DFT results

a regular Si-Si bond with added H near the interface of SiO2 on Si(001) (a-SiO2 side of interface 2, d = 0.2 Å) was studied in r2SCAN (remark: one site in one model; the passivant doesn't stay bonded at the defect; the defect moves or rebonds away from this site; the same calculation in HSE06 missed its lab check), where its +1/-1 CTL with respect to the VBM of Si equals 0.54 eV.